DFT results

Formula & Space group & Theory & Result \\
\hline
Ca2CrRuO6 & P21/c & r2SCAN+U & elastic constant C11 291 GPa; elastic constant C12 148 GPa; elastic constant C13 109 GPa; elastic constant C22 298 GPa; elastic constant C23 108 GPa; elastic constant C33 343 GPa \\
TiTaSe4 & P2/m & r2SCAN+rVV10 & elastic constant C46 -0.5 GPa \\
La4MgAgZn2 & R-3m & r2SCAN & elastic constant C11 79.0 GPa; elastic constant C12 34.2 GPa; elastic constant C13 25.4 GPa; elastic constant C33 86.5 GPa; elastic constant C44 16.1 GPa; elastic constant C14 -8.6 GPa \\
Mn(HSO4)2·H2O & P21/c & r2SCAN+U+rVV10 & elastic constant C46 8.1 GPa \\